Calculated properties

compound  symmetry  case  theory  change in net magnetic moment per vacancy [μ_B]
tetragonal ZnBa₂N₂  I4/mmm  neutral vacancy on the N sublattice  r2SCAN  0.00
cubic SnNiTh  F4̄3m  neutral vacancy on the Ni sublattice  r2SCAN  0.00
rhombohedral Ti₁₉Hf₁₈Si₁₇  R3m  neutral vacancy on the Ti sublattice  r2SCAN  0.01
monoclinic SnMgI₄  P2/m  neutral vacancy on the Sn sublattice  r2SCAN  0.00
MnNiAl2  P4/mmm  neutral Mn vacancy  r2SCAN  -2.71
triclinic Ru₈Ag₈O₂₇  P1  neutral vacancy on the O sublattice  r2SCAN  0.72
rhombohedral ZrCaS₃  R3̄  neutral vacancy on the S sublattice  r2SCAN+rVV10  0.00
tetragonal VAcO₄  I4₁/amd  neutral vacancy on the O sublattice  r2SCAN  0.00